Formula; Case; Functional; Remark; Emission width at 0 K (electron capture at charge +1) [eV]; Emission width at 0 K (hole capture at charge 0) [eV]
diamond cubic Si; Ga_{Si}–Pt_{Si} complex, net spin 0 μB at charge +1 and 1 μB at charge 0; DFT (r2SCAN); such values missed their lab check; 0.05; 0.09